First-principles data

| formula | space group | case | measured | functional | computed band gap [eV] |
|---|---|---|---|---|---|
| 1T-SnSe2 | P-3m1 | - | band gap = 1.0 eV (CdI2 type (C6), indirect) | HISS | 1.49 |
| cubic K4Ta3BiO12 | Im-3m | - | - | BLYP | 0.59 |
| cubic AgSnSb(110) slab | F-43m | d_slab = 9.5 Å | - | LDA | 0.00 |
| monoclinic Sr2Ga2Ge | C2/m | - | - | HISS | 0.00 |
| tetragonal V7Ge | I4/mmm | - | - | r²SCAN | 0.00 |
| orthorhombic BiGaO3 | Pnma | - | - | N12-SX | 4.28 |
| Cd2Hg2ZnS5 | Cm | (010) surface, 6.1 Å film | - | HSE06 | 2.35 |
| tetragonal Sc2Zn | I4/mmm | - | - | PBEsol | 0.00 |